Calculated properties

Crystal & Space group & Case & Method & Remark & Result \\
\hline
Cd$_2$SnSiBi$_4$ & I$\bar{4}$ & - & SevenNet-l3i5 (machine-learned potential) & without LO-TO splitting & highest phonon wavenumber at q = 0 (without LO–TO splitting) 252 cm⁻¹ \\
TaNbAsP & Pmm2 & -2% biaxial strain in the (001) plane & SevenNet-l3i5 (machine-learned potential) & without LO-TO splitting & highest phonon wavenumber at q = 0 (without LO–TO splitting) 353 cm⁻¹ \\
Rh$_6$Al$_2$B & Fm$\bar{3}$m & - & TM & - & N(E) within ~0.2 eV of E$_F$ 0.707 states/eV per atom \\
ZrRuSn & P$\bar{6}$2m & lattice parameters set to ZrRuAl values & HSE12 & - & magnetic moment per atom 0.08 μ_B/atom \\
ordered Hg$_{0.25}$Mg$_{0.75}$Se & P$\bar{4}$3m & - & DFT (r2SCAN) & - & average volume per atom 27.0 Å³/atom \\
ScZrRh$_2$ & P4/mmm & - & r²SCAN+rVV10 & - & formation energy -0.94 eV per atom \\
TiGeO$_4$ & I$\bar{4}$m2 & (001) in-plane biaxial strain of +2% & DFT (PBEsol) & without LO-TO splitting & highest phonon wavenumber at q = 0 (without LO–TO splitting) 692 cm⁻¹ \\
BaAg2Si2 & I4/mmm & +2% biaxial strain in the (110) plane & BEEF-vdW & - & lowest Γ-point phonon frequency excluding acoustic modes (imaginary reported as negative) 65.08 cm⁻¹ \\
MgZr$_2$Cu & P4mm & - & DFT (PBEsol) & without LO-TO splitting & highest phonon wavenumber at q = 0 (without LO–TO splitting) 238 cm⁻¹ \\
TiAg$_2$Al$_3$ & Pm & - & DFT (r2SCAN) & - & λ 0.285; mean free path of electrons at 300 K 10.78 nm \\
HfNiCuSi$_2$ & I$\bar{4}$m2 & - & hybrid DFT (HSE06) & - & N(E) within ~0.2 eV of E$_F$ 0.182 states/eV per atom; VRH shear modulus G 90.83 GPa; aggregate Young's modulus Y (VRH) 231.8 GPa; stiffness matrix element C11 259.3 GPa; stiffness matrix element C12 117.4 GPa; stiffness matrix element C13 129.3 GPa \\
VAg$_2$ & Cmcm & - & MACE-MPA-0 (machine-learned potential) & not the ground state; without LO-TO splitting & highest phonon wavenumber at q = 0 (without LO–TO splitting) 173 cm⁻¹ \\
Ti2Al & P63/mmc & - & DFT-LDA & - & average volume per atom 15.6 Å³/atom \\
SnGe$_4$C & I$\bar{4}$m2 & external pressure of 2 GPa & WC & - & average volume per atom 20.1 Å³/atom \\
ordered Al$_{0.8}$Ga$_{0.2}$As & Imm2 & - & DFT (r2SCAN) & without LO-TO splitting & highest phonon wavenumber at q = 0 (without LO–TO splitting) 370 cm⁻¹ \\
NbRuIrCo & Pmmm & (001) in-plane biaxial strain of +0.8% & DFT (r2SCAN) & - & average volume per atom 13.9 Å³/atom \\